Calculated properties

MgHfO3 in No. 62 by r²SCAN → volume 11.3 Å³/atom
K2ThF6 in Immm by r²SCAN → volume 17.6 Å³/atom
Rb8HBr3Cl4 in R-3m by r2SCAN+rVV10 → volume 36.4 Å³/atom
NaYF4 in No. 123 by r²SCAN → volume 13.0 Å³/atom